{"compound": "MgPdSi2", "space_group": "P21/m", "method": "r2SCAN meta-GGA", "Pd 4d orbital occupancy per atom": 9.3, "occupied Pd 4d band center relative to the Fermi level [eV]": -4.44, "Si 3p orbital occupancy per atom": 3.1, "occupied Si 3p band center relative to the Fermi level [eV]": -4.02}
{"compound": "Li5ScSn6", "space_group": "P2/m", "method": "r2SCAN meta-GGA", "Sc 3d partial density of states at the Fermi level per eV per Sc atom": 0.63, "Sn 5s partial density of states at the Fermi level per eV per Sn atom": 0.072, "Sn 5p partial density of states at the Fermi level per eV per Sn atom": 0.34}
{"compound": "Cu2InAlSe3S", "space_group": "P1", "method": "r2SCAN shifted to the HSE06 gap", "refractive index n (λ → ∞)": 2.67, "high-frequency dielectric constant": 7.11, "refractive index at 589 nm": 2.95, "long-wavelength birefringence": 0.043, "589 nm birefringence": 0.045, "photon energy at which the direct absorption coefficient reaches 1 μm⁻¹ [eV]": 1.65}
{"compound": "Ba6As2IBr3", "space_group": "C2/m", "method": "r2SCAN+rVV10", "I 5p orbital occupancy per atom": 5.7, "occupied I 5p band center relative to the Fermi level [eV]": -5.76, "Br 4p orbital occupancy per atom": 5.8, "occupied Br 4p band center relative to the Fermi level [eV]": -6.11}